DFT results

wurtzite CdS (P63mc) with Cl on 1.39% of the S sites (2.8×10²⁰ cm⁻³), periodic array of neutral dopants, at the undoped r2SCAN+rVV10 lattice, no spin-orbit coupling | LAK on r2SCAN geometries (remark: the same calculation in HSE06 missed its lab check) | ΔEBM (pristine host, rigid-band model, equal electron density): 0.715 eV | rigid-band electron optical effective mass of the undoped host at equal carrier density: 0.317 m₀ | rigid-band unscreened plasma energy of the pristine host at equal electron density: 1.10 eV
nitrogen-doped CdTe (F-43m) with a dopant concentration of 2.3×10²⁰ atoms/cm³ (1.56% of the tellurium replaced), periodic array of neutral dopants, at the undoped r2SCAN+rVV10 lattice, no spin-orbit coupling | r²SCAN (remark: the same calculation in HSE06 missed its lab check) | absorption-edge blueshift: 0.031 eV | optical m* for p-type carriers: 0.626 m₀ | plasma energy Ep without background dielectric screening: 0.705 eV
Zn-doped γ-InSe (space group R3m), 3.12% Zn on the In sublattice, 5.3×10²⁰ cm⁻³, bulk layered crystal, periodic array of neutral dopants, site beside 3 Se and 1 In (in its layer's lower half, along z), at the undoped r2SCAN+rVV10 lattice, site symmetry 3m, no spin-orbit coupling | TASK on r2SCAN+rVV10 geometries (remark: the same calculation in HSE06 missed its lab check; another form is close in energy, and other methods may prefer it) | absorption-edge blueshift: 0.530 eV | optical m* for p-type carriers: 0.600 m₀ | plasma energy Ep without background dielectric screening: 1.10 eV
GaAlAs2:Si (P-4m2, [Si] = 6.8×10²⁰ cm⁻³, 6.25% of Al sites), ordered alloy, periodic array of neutral dopants, at the undoped r2SCAN lattice, no spin-orbit coupling | LAK on r2SCAN geometries (remark: the same calculation in HSE06 missed its lab check; the sampled k-points may miss some valleys) | absorption-edge upshift ΔE (undoped host + jellium, same electron concentration n): 0.248 eV | optical mass of the pristine host at the same free-electron density with compensating jellium: 0.354 m₀ | unscreened ħω_p (undoped host, same electron count, jellium background): 1.63 eV
sulfur-doped InSb (F-43m) with a dopant concentration of 4.5×10²⁰ atoms/cm³ (3.12% of the antimony replaced), periodic array of neutral dopants, at the undoped r2SCAN+rVV10 lattice, no spin-orbit coupling | TASK on r2SCAN geometries (remark: the same calculation in HSE06 missed its lab check) | ΔEBM (pristine host, rigid-band model, equal electron density): 1.089 eV | rigid-band electron optical effective mass of the undoped host at equal carrier density: 0.192 m₀ | rigid-band unscreened plasma energy of the pristine host at equal electron density: 1.80 eV
CdTe (F-43m) with I on 1.56% of the Te sites (2.3×10²⁰ cm⁻³), periodic array of neutral dopants, at the undoped r2SCAN+rVV10 lattice, no spin-orbit coupling | TASK on r2SCAN geometries (remark: the same calculation in HSE06 missed its lab check) | ΔEBM (pristine host, rigid-band model, equal electron density): 0.731 eV | rigid-band electron optical effective mass of the undoped host at equal carrier density: 0.298 m₀ | rigid-band unscreened plasma energy of the pristine host at equal electron density: 1.02 eV
As_Se-substituted γ-InSe (R3m) at an As fraction of 6.25% on the Se site, 1.1×10²¹ cm⁻³, bulk layered crystal, periodic array of neutral dopants, site beside 3 In (in its layer's lower half, along z), at the undoped r2SCAN+rVV10 lattice, site symmetry 3m, no spin-orbit coupling | TASK on r2SCAN+rVV10 geometries (remark: the same calculation in HSE06 missed its lab check; another form is close in energy, and other methods may prefer it) | BM shift (undoped host, RBA, same hole density p): 0.894 eV | m_opt (pristine host, rigid-band model, equal hole density): 0.694 m₀ | unscreened plasma frequency ħω_p (rigid-band model of the undoped host, same hole density): 1.45 eV
crystalline germanium (Fd-3m) doped to 1.4×10²¹ cm⁻³ with substitutional vanadium (3.12 atomic percent), periodic array of neutral dopants, at the undoped r2SCAN lattice, no spin-orbit coupling, conduction band edge taken at L | r²SCAN (remark: the same calculation in HSE06 missed its lab check) | increase in the absorption threshold energy on adding the same number of holes to the undoped host in jellium: 0.916 eV | optical effective mass of the undoped host with the same number of holes in a jellium background: 0.318 m₀ | unscreened Drude plasma frequency of the pure host with equivalent jellium-compensated hole doping: 2.43 eV
sodium-doped CdTe (F-43m) with a dopant concentration of 4.5×10²⁰ atoms/cm³ (3.12% of the cadmium replaced), periodic array of neutral dopants, at the undoped r2SCAN+rVV10 lattice, no spin-orbit coupling | HSE06 on r2SCAN geometries (remark: this method missed its lab check) | absorption-edge blueshift: 0.295 eV | optical m* for p-type carriers: 0.621 m₀ | plasma energy Ep without background dielectric screening: 1.00 eV
2H-MoTe2 (space group P63/mmc) with V replacing 4.17% of the Mo atoms (5.4×10²⁰ cm⁻³), bulk layered crystal, periodic array of neutral dopants, at the undoped r2SCAN+rVV10 lattice, no spin-orbit coupling | TASK on r2SCAN+rVV10 geometries (remark: the same calculation in HSE06 missed its lab check; the sampled k-points may miss some valleys) | absorption-edge blueshift: 0.024 eV
Zn2SnO4 (P4122) doped with Ga on 3.12% of the Zn sites (7.7×10²⁰ cm⁻³), periodic array of neutral dopants, site beside 6 O, at the undoped r2SCAN lattice, site symmetry 2, no spin-orbit coupling | r²SCAN (remark: the same calculation in HSE06 missed its lab check; another form is close in energy, and other methods may prefer it) | ΔEBM (pristine host, rigid-band model, equal electron density): 0.963 eV | rigid-band electron optical effective mass of the undoped host at equal carrier density: 0.399 m₀ | rigid-band unscreened plasma energy of the pristine host at equal electron density: 1.63 eV
crystalline InGaZnO4 (R3m) at a substitutional Re doping level of 1.4×10²¹/cm³ (Zn-site fraction 11.1%), crystal with Ga and Zn in separate layers, periodic array of neutral dopants, at the undoped r2SCAN lattice, site symmetry 1, no spin-orbit coupling | TASK on r2SCAN geometries (remark: the same calculation in HSE06 missed its lab check; another form is close in energy, and other methods may prefer it) | ΔEBM (pristine host, rigid-band model, equal electron density): 1.265 eV | rigid-band electron optical effective mass of the undoped host at equal carrier density: 0.476 m₀ | rigid-band unscreened plasma energy of the pristine host at equal electron density: 1.99 eV